With r2SCAN+U, we obtain for Ba₃FeF₉ in Pnma a hole mass (along b) of 14 m_e.